Task: estimate the r²SCAN+rVV10 result for the neutral H_{i} defect in lanthanum phosphate (No. 14) (cell size N_atoms = 24).
Answer: total magnetic moment per cell 1 μB and maximum site-projected spin moment 0.086 μB